Simulation summary

We ran LAK with a full core hole on r2SCAN geometries on an O atom (neighbours Ga at 1.80 Å (which has 4 O), In at 2.14 Å (6 O), In at 2.14 Å (6 O)) in amorphous In-Ga-Zn oxide (In:Ga:Zn = 2:3:1) (defect-free, quenched sample 6, 1 eV broadening, energy scale calibrated to ZnO's measured peak) (remark: not checked against measurements; a learned potential made the glass) and found that its cross section at the 1st of 2 maxima in the O K-edge NEXAFS spectrum is 1.17 Mb and its σ_peak (O K-edge, 2nd of 2 peaks) is 0.84 Mb.

We ran LAK with a full core hole on r2SCAN geometries on an O atom (neighbours Zn at 2.01 Å (which has 4 O), Ga at 2.02 Å (3 O), In at 2.21 Å (5 O), In at 2.21 Å (4 O); 2.51 Å from the defect) at an O vacancy (charge 0; the missing O was bonded to 2 In and 1 Ga; nearest metals Ga at 1.4 Å, In at 1.7 Å, In at 2.3 Å, Ga at 3.3 Å and Zn at 3.8 Å) in amorphous InGaZnO4 of low density (4.75 g/cm³) (1 eV broadening, energy scale calibrated to ZnO's measured peak) (remark: not checked against measurements; a learned potential made the glass) and found that its cross section at the 1st of 4 maxima in the O K-edge NEXAFS spectrum is 0.89 Mb, its σ_peak (O K-edge, 2nd of 4 peaks) is 0.83 Mb, its oxygen K-edge X-ray absorption cross section at peak 3 of 4 is 0.42 Mb and its O K-edge XAS peak cross-section (peak 4 of 4) is 0.40 Mb.

We ran r2SCAN with half a core hole on an O atom (neighbours Ga at 1.83 Å (which has 4 O), Ga at 1.93 Å (4 O), Ga at 2.13 Å (5 O), Zn at 2.24 Å (4 O)) in amorphous Ga-Zn mixed oxide with a molar Ga-to-Zn ratio of 5:1 (defect-free, melt-quenched sample 1, broadened by 1 eV, energy scale aligned to the experimental peak of ZnO) (remark: not checked against measurements; a learned potential made the glass) and found that its cross section at the 1st of 3 maxima in the O K-edge NEXAFS spectrum is 1.56 Mb, its σ_peak (O K-edge, 2nd of 3 peaks) is 0.83 Mb and its oxygen K-edge X-ray absorption cross section at peak 3 of 3 is 0.60 Mb.

We ran r2SCAN with half a core hole on the mean spectrum of 8 random O atoms in a-In–Ga–Zn–O with cation ratio In:Ga:Zn = 3:1:1 (defect-free, melt-quenched sample 6, broadened by 1 eV, energy scale aligned to the experimental peak of ZnO) (remark: not checked against measurements; a learned potential made the glass) and found that its cross section at the 1st of 2 maxima in the O K-edge NEXAFS spectrum is 1.12 Mb and its σ_peak (O K-edge, 2nd of 2 peaks) is 0.97 Mb.

We ran r2SCAN with half a core hole on an O atom (neighbours Zn at 1.93 Å (which has 4 O), Zn at 1.96 Å (4 O), In at 2.22 Å (6 O), In at 2.32 Å (5 O)) in amorphous In-Zn mixed oxide with a molar In-to-Zn ratio of 1:2 (defect-free, melt-quenched sample 1, broadened by 1 eV, energy scale aligned to the experimental peak of ZnO) (remark: not checked against measurements; a learned potential made the glass) and found that its cross section at the 1st of 4 maxima in the O K-edge NEXAFS spectrum is 1.03 Mb, its σ_peak (O K-edge, 2nd of 4 peaks) is 0.96 Mb, its oxygen K-edge X-ray absorption cross section at peak 3 of 4 is 0.82 Mb and its O K-edge XAS peak cross-section (peak 4 of 4) is 0.48 Mb.

We ran r2SCAN with half a core hole on an O atom (neighbours In at 2.15 Å (which has 5 O), In at 2.19 Å (5 O), In at 2.23 Å (5 O), In at 2.62 Å (5 O); 1.94 Å from the defect) at an O vacancy (charge 0; the missing O was bonded to 4 In; nearest metals In at 2.0 Å, In at 2.1 Å, In at 2.3 Å, In at 2.4 Å and In at 3.5 Å) in amorphous In-Zn mixed oxide with a molar In-to-Zn ratio of 5:1 (spectral broadening 1 eV, measured ZnO peak used as the energy calibration standard) (remark: not checked against measurements; a learned potential made the glass; it may ionize in a larger cell) and found that its cross section at the 1st of 2 maxima in the O K-edge NEXAFS spectrum is 1.45 Mb and its σ_peak (O K-edge, 2nd of 2 peaks) is 0.72 Mb.

We ran r2SCAN with a full core hole on an O atom (neighbours Ga at 1.85 Å (which has 4 O), Ga at 1.87 Å (4 O), Ga at 1.92 Å (4 O); 3.99 Å from the defect) at an O vacancy (charge +2; the missing O was bonded to 2 Ga and 1 Zn; nearest metals Ga at 2.1 Å, Zn at 2.1 Å, Ga at 2.5 Å, Zn at 2.8 Å and Ga at 3.1 Å) in amorphous Ga-Zn oxide (Ga:Zn = 2:1) (1 eV broadening, energy scale calibrated to ZnO's measured peak) (remark: not checked against measurements; a learned potential made the glass; includes a lasting rearrangement of the glass) and found that its cross section at the 1st of 2 maxima in the O K-edge NEXAFS spectrum is 1.23 Mb and its σ_peak (O K-edge, 2nd of 2 peaks) is 0.50 Mb.

We ran LAK with a full core hole on r2SCAN geometries on an O atom (neighbours In at 2.03 Å (which has 5 O), In at 2.10 Å (6 O), In at 2.12 Å (6 O)) in a-In–Ga–Zn–O with cation ratio In:Ga:Zn = 2:1:1 (defect-free, melt-quenched sample 6, broadened by 1 eV, energy scale aligned to the experimental peak of ZnO) (remark: not checked against measurements; a learned potential made the glass) and found that its cross section at the 1st of 3 maxima in the O K-edge NEXAFS spectrum is 1.08 Mb, its σ_peak (O K-edge, 2nd of 3 peaks) is 0.78 Mb and its oxygen K-edge X-ray absorption cross section at peak 3 of 3 is 0.42 Mb.